ωB97M-V/SMD//B3LYP-D4 with no outer waters predicts that Ce(C₇H₃NO₄)(H₂O)₆⁺ (aq) (capped square antiprismatic, doublet, ligand bound by 2 carboxyl O and 1 ring N; ligand, in any protonation state: dipicolinate) has a lowest Wiberg bond order from Ce to the ligand's carboxyl O of 0.40, a highest Wiberg bond order from Ce to the ligand's carboxyl O of 0.42, a Wiberg bond order from Ce to the ligand's ring N of 0.33, a lowest Wiberg bond order from Ce to water of 0.26 and a highest Wiberg bond order from Ce to water of 0.28. ωB97M-V/SMD//B3LYP-D4 with no outer waters predicts that aqueous [Ce(C4H4O5)(H2O)6]⁺ (tricapped trigonal prismatic, doublet, ligand bound by 1 alcohol OH and 2 carboxyl O, protonated at coordinated alcohol O; ligand, in any protonation state: L-malate) has a lowest Wiberg bond order from Ce to the ligand's carboxyl O of 0.40, a highest Wiberg bond order from Ce to the ligand's carboxyl O of 0.43, a Wiberg bond order from Ce to the ligand's alcohol OH of 0.28, a lowest Wiberg bond order from Ce to water of 0.26 and a highest Wiberg bond order from Ce to water of 0.28.